Simulation summary

When the (10-11) surface of D019 Ti3Sn (P63/mmc) (6.9 Å film) is calculated with r2SCAN+SOC, the electronic density of states near the Fermi level (within about 0.2 eV) is 1.327 states/eV per atom.
When DyPd2In (Fm-3m) is calculated with DFT-PBEsol, the electronic density of states near the Fermi level (within about 0.2 eV) is 2.489 states/eV per atom, the mean Fermi velocity ⟨vF⟩ is 1.524 10⁵ m/s, the electron spin polarization in an energy window around EF is -79.49 % and the largest atomic spin magnetic moment is 4.695 Bohr magnetons.
We ran DFT-r2SCAN on a (100)-cut slab of MoW (about 8 Å thick) and found that its electronic density of states near the Fermi level (within about 0.2 eV) is 0.980 states/eV per atom.
When the (111) face of MoZn3 (Pm-3m) (4.4 Å film) is calculated with MS1 (remark: doubtful), the electronic density of states near the Fermi level (within about 0.2 eV) is 0.808 states/eV per atom.
We ran DFT-PBEsol on the (100) surface of BaSr3Pd (I4mm) (12.1 Å film) and found that its electronic density of states near the Fermi level (within about 0.2 eV) is 0.670 states/eV per atom.
When the (111) surface of Rb2NbCl6 (Fm-3m) (11.5 Å film) is calculated with DFT-PBEsol, the electronic density of states near the Fermi level (within about 0.2 eV) is 1.161 states/eV per atom.
We ran HSEsol+SOC on the (110) face of NbTaW2 (P4/mmm) (6.8 Å film) and found that its electronic density of states near the Fermi level (within about 0.2 eV) is 0.713 states/eV per atom.
When Pt2ScY (Fm-3m) is calculated with r2SCAN-L, the electronic density of states near the Fermi level (within about 0.2 eV) is 0.599 states/eV per atom and the mean Fermi velocity ⟨vF⟩ is 6.840 10⁵ m/s.